Computed values

crystal, symmetry, case, method, remark, result, observed
trigonal Al2Ga2P3As, "P3m1, No. 156", -, TASK, -, calculated E_g 2.24 eV, -
Hf3Cr2C2N3, R3m, -, SCAN+rVV10, -, electronic density of states near the Fermi level (within about 0.2 eV) 0.223 states/eV per atom; DOS spin polarization near E_F 6.75 %; largest atomic spin magnetic moment 2.692 μB, -
SmLa2O4Cl, P4/mmm, -, DFT (PBEsol), -, a-axis lattice constant 3.986 Å; length of lattice vector c 9.128 Å; D_calc 6.042 g cm⁻³; nearest-neighbor distance averaged over all atoms 2.438 Å, -
tetragonal Sr3Cu2Fe2O5Se2, "I4/mmm, No. 139", -, TASK, -, net magnetic moment μ 0.70 Bohr magnetons per atom, -
orthorhombic SrCuZnAs2, "F222, No. 22", F222 order, PET-OMAD-S (machine-learned potential), -, E_form -0.55 eV/atom, -
C40 VSi2, P6222, -, HSE06 hybrid DFT, -, calculated E_g 0.00 eV, "band gap = 0 eV (a metal, no gap)"
monoclinic Ti3Se5, "C2/c, No. 15", +3.6% uniaxial strain along [010], GFN1-xTB (tight binding), -, electronic density of states near the Fermi level (within about 0.4 eV) 2.452 states/eV per atom, -
Ta3PdSi3, C2/m, -, MACE-MPA-0 (machine-learned potential), -, bulk modulus 226 GPa, -
monoclinic Ir2Co8CuNi, "C2, No. 5", -, PET-OMat-S (machine-learned potential), -, lowest q = 0 optical phonon frequency ν_opt (minus sign if imaginary) 103.5 cm^-1, -
orthorhombic Rb2AgAuCl5F, "Fmm2, No. 42", -, HSE06 hybrid DFT, -, calculated E_g 1.87 eV, -
tetragonal LaFe2C2, "I4/mmm, No. 139", -, r2SCAN meta-GGA, -, mean atomic volume 12.3 A^3/atom, -
Cd6S2SeTe3, Cm, -1% biaxial strain in the (001) plane, MS2, -, calculated E_g 0.69 eV, -
orthorhombic Nb2Pd2GeSi, "Pmc21, No. 26", -, DFT (PBEsol), -, bulk modulus 205 GPa, -
triclinic Si24H56BiI9N4, "P-1, No. 2", -, HSE06 hybrid DFT, -, mean atomic volume 21.8 A^3/atom, -
CsK3S2, P-4m2, -, DFT (PBEsol), -, lowest q = 0 optical phonon frequency ν_opt (minus sign if imaginary) 56.11 cm^-1, -
BiInS3, R3m, -, HSE06+D3, -, CBM effective mass 0.25 m_e, -
tetragonal Fe2WCSn, "P4/mmm, No. 123", "+2% biaxial strain in the (001) plane, other dimensions held", HSE06 hybrid DFT, -, net magnetic moment μ 0.84 Bohr magnetons per atom, -
orthorhombic Ru2CuAl6, "Immm, No. 71", -, MACE-MPA-0 (machine-learned potential), -, E_form -0.32 eV/atom, -
monoclinic TiCo2Al5, "P2/m, No. 10", -, MACE-MPA-0 (machine-learned potential), without LO-TO splitting, top zone-centre optical mode 367 cm^-1, -
tetragonal SnGe2SeTe2, "I4/mmm, No. 139", -, DFT (PBEsol), -, G_VRH 34.15 GPa; Young's modulus (Voigt–Reuss–Hill average) 84.98 GPa; elastic tensor component C11 107.0 GPa; elastic tensor component C12 58.18 GPa; elastic tensor component C13 2.75 GPa; elastic tensor component C33 157.1 GPa, -
PtNi3Ge2, P-6m2, -, N12, -, E_form -0.40 eV/atom, -
triclinic CdS2O7, "P-1, No. 2", -, HSE06 hybrid DFT, -, calculated smallest direct gap 6.376 eV, -
cubic ordered Ta0.5Nb0.5W, "Fm-3m, No. 225", -, DFT (PBEsol), -, electronic density of states near the Fermi level (within about 0.2 eV) 0.652 states/eV per atom; mean Fermi velocity ⟨v_F⟩ 7.367 10⁵ m/s; G_VRH 83.77 GPa; Young's modulus (Voigt–Reuss–Hill average) 226.8 GPa; elastic tensor component C11 401.6 GPa; elastic tensor component C12 187.4 GPa, -
rhombohedral PtCo2Ni2Al5, "R3m, No. 160", -, HSE06 hybrid DFT, -, calculated E_g 0.00 eV, -
orthorhombic TaW3Pt2, "Cmmm, No. 65", -, r²SCAN+rVV10, -, E_form -0.18 eV/atom, -
tetragonal Lu2Ni8ZnAu, "P-4m2, No. 115", -, DFT (PBEsol), -, electronic density of states near the Fermi level (within about 0.4 eV) 0.942 states/eV per atom, -
Sn2Ge3, R3m, -, PET-OMat-S (machine-learned potential), -, bulk modulus 46 GPa, -
monoclinic Pd2Ni2In2BiSb, "Pm, No. 6", -, PET-OMat-S (machine-learned potential), -, E_form -0.24 eV/atom, -
orthorhombic Zr6AlGaN2, "Amm2, No. 38", -, SevenNet-0 (machine-learned potential), -, mean atomic volume 17.5 A^3/atom, -
triclinic Ag2B2SSe3, "P1, No. 1", P1 order with 42% unlike pairs, DFT (PBEsol), -, mean atomic volume 17.7 A^3/atom, -
hexagonal SrLiSb, "P63/mmc, No. 194", -, DFT (PBEsol), -, directional harmonic mean hole mass ⟨1/m_h*⟩⁻¹ 0.176 m_e; G_VRH 29.34 GPa; Young's modulus (Voigt–Reuss–Hill average) 69.13 GPa; elastic tensor component C11 84.48 GPa; elastic tensor component C12 15.23 GPa, -
MnPd3Ni12, P4/mmm, -, PET-OMat-S (machine-learned potential), -, G_VRH 80.88 GPa; Young's modulus (Voigt–Reuss–Hill average) 211.5 GPa; elastic tensor component C11 248.8 GPa; elastic tensor component C12 152.5 GPa; elastic tensor component C13 149.4 GPa; elastic tensor component C33 250.3 GPa, -